Q: What does rVV10 give for substitutional Al on the S site (site 2 of 3) in monoclinic HfS3 [P21/m] (1 in every 24 substituted) (remark: doubtful)?
A: The substitution energy is 0.31 eV.

Task: estimate the MACE-MPA-0 (machine-learned potential) result for P substituting for N (next to 4 Ga) in In3Ga2N5 [I-4m2] (1 in 25).
Answer: substitution energy 1.14 eV

Task: estimate the PET-MAD-S 1.6 (machine-learned potential) result for substitutional F on the S site (4-fold site) in Chevrel-phase Mo3S4 (1 in every 16 substituted).
Answer: substitution energy -1.06 eV

Task: estimate the GGA-PBEsol result for substitutional Bi on the Nb site (site 2 of 2) in monoclinic Ca2Nb3O8 [C2/m] (1 in every 6 substituted).
Answer: substitution energy 3.91 eV

Q: What does r2SCAN+SOC give for Au substituting for Zn (site 1 of 4) in Hg2Zn4SeTe5 [P3m1] (1 in 12)?
A: The substitution energy is 1.38 eV.

Q: What does HSE06 hybrid DFT give for substitutional Ta on the Ti site in tetragonal ZrTi2Pt9 [P4/mmm] (1 in every 4 substituted) (remark: doubtful: it includes the strain energy of another functional's geometry)?
A: The substitution energy is 1.17 eV.

Task: estimate the HSE06 hybrid DFT result for substitutional Na on the K site (site 1 of 2) in rhombohedral K3LaBr6 [R-3] (1 in every 12 substituted) (remark: doubtful: it includes the strain energy of another functional's geometry).
Answer: substitution energy 0.55 eV

Q: What does PET-OMat-S (machine-learned potential) give for substitutional Zn on the Fe site in L21 Co2FeAl (1 in every 8 substituted)?
A: The substitution energy is 0.33 eV.

Q: What does HSE06+D3(BJ) give for substitutional vanadium on the Nb site in 1T-NbS2 (1 in every 9 substituted) (remark: doubtful: it includes the strain energy of another functional's geometry)?
A: The substitution energy is -0.14 eV.

Q: What does HSE06 hybrid DFT give for substitutional Se on the Te site (site 1 of 3) in orthorhombic Cd2Hg2STe3 [Pmm2] (1 in every 12 substituted) (remark: doubtful: it includes the strain energy of another functional's geometry)?
A: The substitution energy is -0.18 eV.

Q: What does PET-MAD-S 1.6 (machine-learned potential) give for substitutional Cu on the Ru site in tetragonal Ru2AlSi [P4/mmm] (1 in every 16 substituted)?
A: The substitution energy is 0.84 eV.

Q: What does r2SCAN+rVV10 give for substitutional Ti on the Cd site in zincblende CdSe [F-43m] (1 in every 16 substituted)?
A: The substitution energy is -0.19 eV.